Computed values

Within B3PW91, AlIn₄Sb₅ (I4̄m2) is found to have a computed lowest direct band-gap energy E_dir of 0.685 eV.